Calculated properties

[PBEsol ΔSCF on r2SCAN+rVV10 geometries] HfO₂(1̄11) (monoclinic, hydroxylated, 2.3 terminal OH nm⁻² + 2.3 bridging OH nm⁻²), surface Hf atom (bonded to 6 O, and to I of the adsorbate; 1.9 Å below the adsorbate-free surface's top heavy atom; one of 2 alike) beside the adsorbed product of the step O-H* + HfI4 → O-HfI3* + HI, adsorbed at an areal density of 0.76/nm² (remark: its lab check passed, but had no case like this; the product may have lower forms; less sure for a transition metal in a compound): core-level Hf 4f7/2 binding-energy shift (relative to the substrate's own line) = 0.01 eV